Calculated properties

Se vacancy decorated with O near the amorphous Al₂O₃/monolayer WSe₂ interface, distance to interface 1 = 1.6 Å, in 1L-WSe₂ / HISS (remark: one site in one model; one charge is only metastable; includes a wider rearrangement of the stack; the same calculation in HSE06 missed its lab check) / Fermi level at the 0/-1 charge-state crossover, relative to the monolayer WSe₂ VBM: 2.06 eV